DFT results

## MgMnC$_{2}$O$_{6}$ [R$\bar{3}$], (10$\bar{1}$0) biaxial strain, ε = -0.5%
r²SCAN+rVV10 results
largest single-site spin moment (m$_{max}$): 4.459 μB

## CaCuAl [P-62m]
HSE06 results
remark: doubtful: it includes the strain energy of another functional's geometry
formation energy: -0.23 eV atom⁻¹

## WVC$_{2}$ [Pmm2]
MACE-MPA-0 (machine-learned potential) results
B$_{0}$: 398 GPa

## K$_{2}$Na$_{2}$SiO$_{4}$ [C2/m]
TASK results
remark: doubtful
directional harmonic mean hole mass ⟨1/m$_{h}$*⟩⁻¹: 2.680 m0

## TiCoAl [I4mm]
AM05 results
density of states within about 0.2 eV of the Fermi energy: 0.936 states/eV per atom
avg. Fermi velocity v$_{F}$: 2.289 10⁵ m/s
isotropically averaged Drude plasma energy: 3.490 eV
free-carrier plasma energy in the ab plane: 3.353 eV
Drude ħω_p (c-axis component): 3.748 eV
ρ$_{0λ}$ averaged over transport directions: 12.19 10⁻¹⁶ Ω m²

## Ga$_{4}$As$_{2}$BiP [I$\bar{4}$]
PBEsol results
remark: without LO-TO splitting
highest-frequency Γ mode without LO–TO splitting: 325 cm-1

## Ca4Bi2O [I4/mmm]
r²SCAN+rVV10 results
atomic volume: 26.1 Å³ per atom

## wurtz-stannite Cu$_{2}$CdSiS$_{4}$, at 5 GPa
DD-r²SCANH results
theoretical band-gap energy: 2.75 eV
experiment: Cu2CdSiS4 (orthorhombic, Pmn21) at ambient pressure: band gap = 2.45 eV

## Hf$_{2}$S [P$\bar{3}$m1]
r2SCAN results
density of states within about 0.4 eV of the Fermi energy: 0.283 states/eV per atom
highest zone-center phonon frequency of the computed cell: 344.2 cm-1

## ScZr2PdCu2Al3 [Amm2]
r2SCAN results
atomic volume: 16.9 Å³ per atom

## TiSSe [P3m1]
rSCAN results
density of states within about 0.2 eV of the Fermi energy: 0.203 states/eV per atom

## K$_{5}$AuO$_{2}$S [P4/mmm]
MACE-MPA-0+D3(BJ) (machine-learned potential) results
remark: without LO-TO splitting
highest-frequency Γ mode without LO–TO splitting: 598 cm-1

## YCuP$_{2}$ [I$\bar{4}$m2]
r²SCAN-L results
formation energy: -0.86 eV atom⁻¹

## ZrMn$_{2}$Co$_{2}$Cu [Imm2]
AM05 results
remark: not the ground state; doubtful: it includes the strain energy of another functional's geometry
E$_{mix}$ (ref. ZrCo$_{4}$Cu and ZrMn$_{4}$Cu, both F$\bar{4}$3m): 1.799 meV atom⁻¹

## Hf$_{2}$SnPtSe$_{8}$ [P3m1]
r²SCAN+rVV10 results
atomic volume: 24.6 Å³ per atom

## BaAgI2Br [C2]
r2SCAN results
remark: doubtful
directional harmonic mean hole mass ⟨1/m$_{h}$*⟩⁻¹: 0.888 m0

## ordered Sr$_{0.75}$Ca$_{0.25}$S [Pm$\bar{3}$m]
r2SCAN results
theoretical band-gap energy: 2.89 eV

## Au$_{4}$Al$_{2}$Sn$_{3}$BiSb$_{2}$ [I$\bar{4}$2m]
LDA results
atomic volume: 23.7 Å³ per atom

## Pt10SiGe [P-1]
PBEsol results
atomic volume: 15.0 Å³ per atom

## A15 V$_{3}$Ga [Pm$\bar{3}$n], (001) biaxial strain, ε = -1.5%
HSE06 results
theoretical band-gap energy: 0.00 eV
experiment: unstrained V3Ga (β, Cr3Si type, Pm-3n): band gap = 0 eV (a metal, no gap)

## cubic double perovskite Sr$_{2}$AlTaO$_{6}$, at 5 GPa
PBEsol results
remark: without LO-TO splitting
highest-frequency Γ mode without LO–TO splitting: 889 cm-1

## Sc$_{2}$Ru$_{3}$In [Cmmm]
HSE12s results
atomic volume: 16.1 Å³ per atom

## RbB2NbO6 [R-3]
MACE-MPA-0 (machine-learned potential) results
remark: doubtful
B$_{0}$: 58 GPa

## PdPt$_{3}$Ag [C2/c]
EAM (force field) results
remark: without LO-TO splitting
highest-frequency Γ mode without LO–TO splitting: 211 cm-1